Crystal	Symmetry	Case	Theory	Calculated bandgap energy [eV]
CsHgInBr6	P312	fixed CsHgInCl6 cell	HSE12	4.0